Calculated properties

We ran r²SCAN on HSE06 geometries on Be incorporated on the Al sublattice paired with an Al vacancy in wurtzite aluminum nitride (charge -1, spin 3/2, about Cs symmetry, nucleus: Al with 4 N at 1.87 to 1.91 Å, 3.67 Å from the atom with the most spin, mean of 2 alike) (remark: a state with opposed spins is lower; the ground state is unsure; the isotropic part lacks core polarization) and found that its isotropic ²⁷Al HFCC is -8.98 MHz and its ²⁷Al dipolar hyperfine coupling b (A∥ = a_iso + 2b) is 0.28 MHz.